Ca4La3YZn4 in Cm
functional: SevenNet-0 (machine-learned potential)
formation energy from the elements: -0.19 eV/atom

VTiSi in P4/nmm, tetragonal
functional: r²SCAN
formation energy from the elements: -0.72 eV/atom

Ir7Rh in Fm-3m
functional: PET-OMat-S (machine-learned potential)
formation energy from the elements: -0.01 eV/atom

Pb₂CuAs₃ in Cc, monoclinic
functional: HSE
formation energy from the elements: 0.06 eV/atom

BaCaN4 in C2
functional: PET-OMat-S (machine-learned potential)
formation energy from the elements: -0.55 eV/atom

ordered Sn₀.₂₅Ge₀.₃₇₅Si₀.₃₇₅ in Pm, monoclinic
functional: AM05
formation energy from the elements: 0.09 eV/atom

In₂BaO₄ in P2₁/m, monoclinic
functional: MACE-MPA-0 (machine-learned potential)
formation energy from the elements: -2.06 eV/atom

Hf3SSe3Te2 in P3m1
functional: rVV10
formation energy from the elements: -1.16 eV/atom